1. zinc-blende Si0.5Ge0.5(110) slab, 7.9 Å thick hydrogen-passivated film: LDA CBM depth below vacuum 3.54 eV
2. 2H-WSSe (space group P63mc), sheet, 1 layer: MS2 (remark: doubtful) CBM depth below vacuum 3.33 eV
3. α-cristobalite SiO2(001) slab, slab thickness = 5.3 Å: TPSS CBM depth below vacuum 4.29 eV; vs lab value: SiO2 (phase not stated): electron affinity 0.9 eV
4. TlSbPBr (space group R3m), (11-20) surface, 6.0 Å film: PBEsol CBM depth below vacuum 3.99 eV
5. monoclinic AlGaO3 (space group C2/m), (100) surface, 20.9 Å film: PBE CBM depth below vacuum 4.17 eV
6. 4H-Ge(0001) slab (space group P6_3/mmc, #194), 6.6 Å thick hydrogen-passivated film: PBEsol+D3(BJ)+SOC CBM depth below vacuum 3.92 eV
7. SrPbCl4, (11-20) film, about 8 Å thick ({110} on the underlying cubic axes), with Ge for the outermost Pb: LDA CBM depth below vacuum 3.42 eV
8. BC8 Si(001) slab, 13.3 Å thick hydrogen-passivated film: HSE03 CBM depth below vacuum 4.00 eV
9. Al1 B1 N2(010) slab (space group Cm, #8), slab thickness = 8.1 Å: LDA CBM depth below vacuum 2.91 eV
10. Sn2GeSeTe2 (space group P3m1), (11-20) surface, 6.5 Å film: PBEsol CBM depth below vacuum 4.25 eV
11. Ge1 I2, neutral V_I defect in a sheet, supercell size: 36 atoms: HSEsol CBM depth below vacuum 4.28 eV
12. Ge1 N2 O1 Si1(010) slab (space group Cm, #8), slab thickness = 6.0 Å: HSEsol CBM depth below vacuum 4.23 eV
13. cubic Li3Sb(110) slab, slab thickness = 6.9 Å: HSE06@PBE CBM depth below vacuum 3.26 eV; vs lab value: Li3Sb (hexagonal, P63/mmc): electron affinity 2.9 eV (n-type photocathode)
14. CuPt-ordered Ga0.5Al0.5As(11-20) slab (space group R3m, #160), slab thickness = 14.0 Å: PBE+D3(BJ) CBM depth below vacuum 4.33 eV
15. bismoclite (BiOCl), 2D form, number of layers: 3: HSE06@PBE CBM depth below vacuum 4.59 eV
16. Ga2SeS, neutral S vacancy in a sheet, 36-atom cell: PBE (remark: doubtful) CBM depth below vacuum 4.82 eV